| Crystal | System | Method | Remark | Result |
|---|---|---|---|---|
| aqueous conversion of [Sc(OH)4(H2O)2]⁻ (distorted octahedral, singlet) to [Sc(OH)4(H2O)]⁻ (trigonal bipyramidal, singlet) | balanced with H2O(l) | r2SCAN-D4/SMD//B3LYP-D4 with no outer waters | not checked against measurements | standard Gibbs energy change (ΔG°, 25 °C) -10.9 kJ/mol |
| the reaction CH3N(CH2)CH3* + O* → CH3N(CH2)CH2* + OH* on Mo(110) | - | RPBE//rev-vdW-DF2 | - | activation barrier with respect to the separately adsorbed reactants 1.45 eV |
| hcp Ru(0001) / one sheet of 2H-TaS2 / hcp Ru(0001) junction | layers from the bottom up, 13:9:13 surface unit cells, at most 1.3% strain, close-packed rows turned 14° then 14° layer by layer, zigzag rows for the sheet | r2SCAN+rVV10 | an idealized interface | interlayer spacing (between the 2H-TaS2 and the upper Ru) 2.22 Å; shortest S-Ru distance (between the 2H-TaS2 and the upper Ru) 2.36 Å; shortest Ta-Ru distance (between the 2H-TaS2 and the upper Ru) 3.78 Å |
| SiH2Cl2/β-Si3N4(0001) with 6.0 NH2 and 6.0 NH per nm² | adsorbed as the whole molecule, 0.67 per square nanometre | RPA+rSE@PBEsol//r2SCAN+rVV10 | not checked against measurements | E_ads (negative for stable adsorption) -0.55 eV |
| amorphous ternary oxide containing indium and zinc in a mole ratio of 1 to 3 | O atom (bonded to 1 In and 3 Zn; 3.80 Å from the defect) at interstitial H (charge -1; as H on metal; nearest metals Zn at 1.6 Å, Zn at 1.8 Å, In at 2.2 Å, Zn at 2.6 Å and Zn at 3.4 Å) | HSE06 on r2SCAN geometries | such values missed their lab check; a learned potential made the glass; usually not the lowest form at this charge; includes a lasting rearrangement of the glass | electric quadrupole coupling constant C_Q of the O-17 nucleus 4.29 MHz |
| GaN(0001) with co-adsorbed H on surrounding sites | reaction In(CH3)3(g) + NH2* → NH(In(CH3)2)* + CH4(g) (exchange with a surface group; the two bonds swap partners) at a surface Ga atom, fractional H surface coverage 0.75, Ga-H at a neighbouring site, slab supercell with 1.05 nm² surface area per side | r2SCAN+rVV10 | not checked against measurements; a higher saddle may lie on the way; the saddle covers only a later part of the step; the surface rearranged as it relaxed | activation barrier from an intermediate 1.79 eV; transition-state energy relative to the separated reactants -1.04 eV; reverse barrier relative to an intermediate state 0.76 eV; effective energy barrier including the desorption step (largest climb from any state to any later state) 1.89 eV |
| otherwise H-covered Si(001)-2×1 | reaction SiH2Cl2(g) → SiH2Cl* + Cl* (dissociative adsorption; SiH2Cl goes to the Si atom and Cl to the Ga atom) at the two atoms of one dimer (bare Si and bare Ga), 2.36 nm² cell | transition-state theory on RPBE//r2SCAN+rVV10 | r2SCAN+rVV10 missed its lab check on barriers | log10 of the rate in s⁻¹ per unoccupied site for gas-phase reactant at 1 Torr crossing the barrier at 400 °C -3.6; log10 of the rate in s⁻¹ per unoccupied site for gas-phase reactant at 1 Torr crossing the barrier at 600 °C -2.3; log10 of the rate in s⁻¹ per unoccupied site for gas-phase reactant at 1 Torr crossing the barrier at 800 °C -1.5; log10 of the rate in s⁻¹ per unoccupied site for gas-phase reactant at 1 Torr crossing the barrier at 1000 °C -0.9 |
| dissociative ionization of gas-phase LuF3 by electron impact to give LuF2⁺ + F + 2e⁻ | - | r2SCAN-D4//ωB97X-D3(BJ) | not checked against measurements | thermodynamic threshold energy at 0 K 13.42 eV |